DFT results

r2SCAN meta-GGA gives LaYO2 (lanthanum yttrium oxide) (#166) (at 1.5 GPa) a lowest zone-center optical phonon frequency (negative if imaginary) of 96.25 cm-1.

DFT (PBEsol) gives Li2YGaTe4 (I-4) a lowest zone-center optical phonon frequency (negative if imaginary) of 34.63 cm-1, a mean electronic dielectric constant ε∞ of 6.484, a long-wavelength refractive index n∞ averaged over polarisation directions of 2.546 and a double refraction (ne − no) of 0.079.

r2SCAN meta-GGA gives LiSrZnF6 (lithium strontium zinc fluoride) (#149) ((0001)-plane biaxial strain: +1.5%) a lowest zone-center optical phonon frequency (negative if imaginary) of 74.58 cm-1.

DFT (PBEsol) gives B3N2P (I-4m2) a lowest zone-center optical phonon frequency (negative if imaginary) of 349.1 cm-1, a mean electronic dielectric constant ε∞ of 8.039 and a long-wavelength refractive index n∞ averaged over polarisation directions of 2.835.

r2SCAN meta-GGA gives rock-salt NY (#225) ((001)-plane biaxial strain: +1.5%) a lowest zone-center optical phonon frequency (negative if imaginary) of 143.8 cm-1.

r2SCAN meta-GGA gives Cu2GeO4 (#70) a lowest zone-center optical phonon frequency (negative if imaginary) of 110.1 cm-1.

HSE06 hybrid DFT gives the Pd-In-Ti compound Pd2InTi (#123) a lowest zone-center optical phonon frequency (negative if imaginary) of 95.56 cm-1.

DFT-LDA predicts that Pb4GeS3Se2 (I4mm) has a lowest zone-center optical phonon frequency (negative if imaginary) of -87.05 cm-1.